Calculated properties

HSEsol run on monoclinic Bi2SSeI2 (Pm), atomically thin sheet, 1 layer (remark: doubtful) finished: electron affinity = 4.4 eV
PBEsol run on Mn4FePtNi4, (110) film, about 9 Å thick (on the ordered crystal's own axes), with Pd for the outermost Mn finished: electronic density of states near the Fermi level (within about 0.2 eV) = 0.828 states/eV per atom, maximum spin magnetic moment on a single atom = 3.704 μ_B